DFT results

## hexagonal TaN (tantalum(III) nitride) (P-6m2), Cl at a vacancy trap on the N sublattice, Cl next to 6 Ta and 8 N, including the vacancy's formation, Cl taken from Cl2 gas, removed N referred to the pure element
r2SCAN results
remark: not checked against measurements
solution energy E_sol excluding zero-point energy: 5.70 eV
solution energy E_sol including zero-point energy: 5.77 eV

## W2C (P-31m), Zr on W's site, rich limits set by the pure elements or spontaneous vacancies, ignoring other compounds
PBEsol on r2SCAN geometries results
remark: not checked against measurements
dissolution energy of Zr from bulk Zr (W-rich): -1.24 eV
dissolution energy of Zr from bulk Zr (C-rich): -1.34 eV

## orthorhombic RhSi (rhodium monosilicide) (Pnma), point defect Al_Si, rich limits set by the pure elements or spontaneous vacancies, ignoring other compounds
PBEsol on r2SCAN geometries results
remark: not checked against measurements
dissolution energy of Al from bulk Al (Rh-rich): -1.45 eV
dissolution energy of Al from bulk Al (Si-rich): 0.32 eV

## orthorhombic TiSi2 (titanium disilicide) (Cmcm), Cl at a vacancy trap on the Si sublattice, the lowest of the inequivalent Si sites, Cl next to 4 Ti and 8 Si, including the vacancy's formation, Cl taken from Cl2 gas, removed Si referred to the pure element
RPBE on rescaled r2SCAN geometries results
remark: not checked against measurements
solution energy E_sol excluding zero-point energy: 2.49 eV
solution energy E_sol with r²SCAN ZPE: 2.51 eV

## tetragonal Ta4N5 (I4/m), point defect K_Ta, rich limits set by the pure elements or spontaneous vacancies, ignoring other compounds
PBEsol on r2SCAN geometries results
remark: not checked against measurements
dissolution energy of K from bulk K (Ta-rich): 5.60 eV
dissolution energy of K from bulk K (N-rich): 2.77 eV

## cubic ZrN (zirconium(III) nitride) (Fm-3m), point defect Bi_Zr
PBEsol on r2SCAN geometries results
remark: not checked against measurements
dissolution energy of Bi with elemental bulk Bi and Zr as reference states: 7.39 eV

## cubic RuAl (ruthenium monoaluminide) (Pm-3m), Br at a vacancy trap on the Al sublattice, Br next to 8 Ru and 6 Al, including the vacancy's formation, Br taken from Br2 gas, removed Al referred to the pure element
PBEsol on rescaled r2SCAN geometries results
remark: not checked against measurements
solution energy E_sol excluding zero-point energy: 3.65 eV
solution energy E_sol with r²SCAN ZPE: 3.67 eV

## ScAl (Pm-3m), Co on Sc's site, rich limits set by the pure elements or spontaneous vacancies, ignoring other compounds
r2SCAN results
remark: not checked against measurements; may not be converged with the cell's size
dissolution energy of Co from bulk Co (Sc-rich): 0.98 eV
dissolution energy of Co from bulk Co (Al-rich): -0.01 eV

## interstitial Cd in porous organosilicate glass (SiCOH) (methyl:Si ratio 2:3), charge +2, Fermi level at mid-gap, mean over cells' lowest sites
DD-PBE0 on r2SCAN geometries results
remark: not checked against measurements; the glass is a bond-switching model
solution energy referenced to the isolated Cd atom: 1.18 eV

## hexagonal Ti5Si3 (pentatitanium trisilicide) (P6_3/mcm), point defect Ca_Si
r2SCAN results
remark: not checked against measurements
dissolution energy of Ca with elemental bulk Ca and Si as reference states: 6.26 eV

## trigonal Ta2N (tantalum heminitride) (P-31m), point defect Rh_N, the lowest of the inequivalent sites
PBEsol on r2SCAN geometries results
remark: not checked against measurements
defect formation energy of dissolved Rh, chemical potentials set by bulk Rh and N2: 7.14 eV

## an extra Ir atom in amorphous Al2SiO5, charge -1, Fermi level at mid-gap, mean over cells' lowest sites
r2SCAN+rVV10 on r2SCAN geometries results
remark: not checked against measurements; a learned potential made the glass
solution energy referenced to bulk Ir: 4.53 eV
solution energy referenced to the isolated Ir atom: -3.04 eV

## an extra Sn atom in porous organosilicate glass (SiCOH) with two methyl groups to three Si, charge +2, Fermi level at mid-gap, mean over cells' lowest sites
PBEsol on r2SCAN geometries results
remark: not checked against measurements; the glass is a bond-switching model
solution energy referenced to bulk Sn: 3.77 eV
solution energy referenced to the isolated Sn atom: 0.20 eV

## Ti2N (P42/mnm), Cd on Ti's site
optB86b-vdW on r2SCAN geometries results
remark: not checked against measurements
dissolution energy of Cd with elemental bulk Cd and Ti as reference states: 4.11 eV

## extra Ge atom in amorphous SiO2 with one OH group per six Si, charge +2, Fermi level at mid-gap, mean over cells' lowest sites
r2SCAN+rVV10 on r2SCAN geometries results
remark: not checked against measurements; the glass is a bond-switching model
solution energy referenced to bulk Ge: 2.89 eV
solution energy referenced to the isolated Ge atom: -1.17 eV

## Hf2Si2O5N2 in the amorphous state, one H2O molecule, at one cell's lowest site, centred 2.22 Å from the nearest atom of the undisturbed glass, closest contact H to O 1.61 Å
r2SCAN+rVV10 results
remark: not checked against measurements; a learned potential made the glass; bonds of the glass change; for the intact gas, which may also react with the glass
ΔE_sol (free gas → dissolved state, negative if exothermic): -1.84 eV
ZPE term in the dissolution energy: 0.11 eV